Computed values

Task: estimate the HSE06@PBE result for a sheet of InSbSeTe2 (same cell size and shape as BiSbSeTe2) (remark: doubtful).
Answer: electron affinity (EA) 4.23 eV